First-principles data

formula & symmetry & system & theory & result & measured \\
\hline
Y4B5F4 & Amm2 & - & r2SCAN & enthalpy of formation -2.16 eV per atom & - \\
SrCaSn & Pnma & temperature: 300, doping: 18 & r2SCAN & n-type Fermi surface complexity factor N$_{v}$*K* (10¹⁸ cm⁻³, 300 K) 1.7; n-type power factor anisotropy at 300 K (best-axis peak over worst-axis value at the same doping) 2.3; p-type Fermi surface complexity factor N$_{v}$*K* (10¹⁸ cm⁻³, 300 K) 1.8; p-type power factor anisotropy at 300 K (best-axis peak over worst-axis value at the same doping) 9.6 & - \\
Cu1 In2 Li1 S4 & I$\bar{4}$, tetragonal & - & strained cells' stresses (r2SCAN) & longitudinal (P-wave) modulus fed into AMSET 85 GPa & - \\
Mg1 O4 Te1 & P2$_{1}$/c, monoclinic & - & r2SCAN & volume 11.2 Å3/atom & - \\
Na2SiO3 & Cmc21 & - & r2SCAN+rVV10 & crystallographic density D$_{x}$ 2.68 g/cm3; cohesive energy per atom 5.19 eV per atom & density 2.614 g/cm³ \\
Ag1 Ba1 Cu1 & P$\bar{6}$m2, hexagonal & wavelength: 633, thickness: 10 & r2SCAN, from the optical spectrum & conduction-electron plasma energy 4.10 eV & - \\
Cd1 P2 Pb1 Se6 & P2$_{1}$, monoclinic & - & r2SCANh & volume 26.8 Å3/atom & - \\
rock salt ZrC & Fm$\bar{3}$m, cubic & - & PBEsol & resistivity of a square wire of width 8 nm at 300 K 44.0 uOhm cm & - \\
Al1 Pa5 Sb3 & P6$_{3}$/mcm, hexagonal & - & r2SCAN+rVV10 & magnetic moment per atom 0.13 Bohr magnetons per atom & - \\
Ge2 Rh1 Y1 & Immm, orthorhombic & - & r2SCAN & volume 18.8 Å3/atom & - \\
SrYbNi2N2 & P-4m2 & - & r2SCAN & crystallographic density D$_{x}$ 7.35 g/cm3; ΔE vs. competing phases 21 meV atom⁻¹; cohesive energy per atom 4.60 eV per atom; density of states at the Fermi level 0.81 per eV per atom & - \\
Al2 Te6 Zn3 & R3, rhombohedral & - & strained cells' stresses (r2SCAN+rVV10) & longitudinal (P-wave) modulus fed into AMSET 68 GPa & - \\
Be1 C4 N4 Se4 Zn1 & P$\bar{4}$, tetragonal & - & DD-RSH-CAM with spin-orbit coupling & offset of the lowest direct gap above the band gap calculated with DD-RSH-CAM 0.10 eV & - \\
Br4 Li2 Mg1 & Pc, monoclinic & - & r2SCAN & computed smallest direct gap 5.23 eV & - \\
Ca2In3I7 & Immm & - & r2SCAN & m$_{e}$* 1.03 mₑ & - \\
Ti2InN & R-3m & - & isotropic Eliashberg theory in PBEsol & superconducting transition temperature from isotropic Eliashberg theory 3.8 K & Ti2InN (Cr2AlC type, P63/mmc): superconducting temperature 7.3 K (polycrystal, resistivity) \\